amorphous In-Ga-Zn oxide (In:Ga:Zn = 2:1:2), 14 Ga atoms, defect-free, quenched sample 5 / HSE06 on r2SCAN geometries (remark: such values missed their lab check; a learned potential made the glass) / mean abs(C_Q) of Ga-71 over all sites 16.9 MHz / mean abs(C_Q) of ⁷¹Ga (11 sites, Ga–O CN = 4) 17.5 MHz / mean abs(C_Q) of ⁷¹Ga (3 sites, Ga–O CN = 5) 14.8 MHz
non-crystalline In–Ga–Zn oxide with [In]:[Ga]:[Zn] = 2:1:3, 12 Ga atoms, quenched structure 5, no defects / HSE06 on r2SCAN geometries (remark: such values missed their lab check; a learned potential made the glass) / mean abs(C_Q) of Ga-71 over all sites 17.4 MHz / mean abs(C_Q) of ⁷¹Ga (9 sites, Ga–O CN = 4) 17.2 MHz / mean abs(C_Q) of ⁷¹Ga (3 sites, Ga–O CN = 5) 18.0 MHz
amorphous Ga-Zn oxide (Ga:Zn = 5:1), 60 Ga atoms, defect-free, quenched sample 7 / HSE06 on r2SCAN geometries (remark: such values missed their lab check; a learned potential made the glass) / mean abs(C_Q) of Ga-71 over all sites 17.5 MHz / mean abs(C_Q) of ⁷¹Ga (41 sites, Ga–O CN = 4) 16.9 MHz / mean abs(C_Q) of ⁷¹Ga (16 sites, Ga–O CN = 5) 17.9 MHz / mean abs(C_Q) of ⁷¹Ga (3 sites, Ga–O CN = 6) 22.5 MHz
non-crystalline In–Ga–Zn oxide with [In]:[Ga]:[Zn] = 3:2:1, 24 Ga atoms, quenched structure 5, no defects / DFT (r2SCAN) (remark: such values missed their lab check; a learned potential made the glass) / mean abs(C_Q) of Ga-71 over all sites 14.4 MHz / mean abs(C_Q) of ⁷¹Ga (17 sites, Ga–O CN = 4) 13.0 MHz / mean abs(C_Q) of ⁷¹Ga (5 sites, Ga–O CN = 5) 19.0 MHz
a-InGaO (In:Ga = 1:5), defect-free / HSE06 on r2SCAN geometries (remark: such values missed their lab check; a learned potential made the glass) / mean size of the quadrupole coupling C_Q of ⁷¹Ga, highest of 8 quenched samples 19.3 MHz / 1σ dispersion of the mean absolute C_Q(⁷¹Ga) over 8 quenched samples 0.9 MHz
amorphous In-Ga-Zn oxide (In:Ga:Zn = 4:1:1), 12 Ga atoms, defect-free, quenched sample 5 / HSE06 on r2SCAN geometries (remark: such values missed their lab check; a learned potential made the glass) / mean abs(C_Q) of Ga-71 over all sites 14.7 MHz / mean abs(C_Q) of ⁷¹Ga (7 sites, Ga–O CN = 4) 14.7 MHz / mean abs(C_Q) of ⁷¹Ga (5 sites, Ga–O CN = 5) 14.6 MHz
amorphous Ga-Zn oxide (Ga:Zn = 2:1), 48 Ga atoms, defect-free, quenched sample 8 / DFT (r2SCAN) (remark: such values missed their lab check; a learned potential made the glass) / mean abs(C_Q) of Ga-71 over all sites 15.1 MHz / mean abs(C_Q) of ⁷¹Ga (38 sites, Ga–O CN = 4) 15.8 MHz / mean abs(C_Q) of ⁷¹Ga (10 sites, Ga–O CN = 5) 12.4 MHz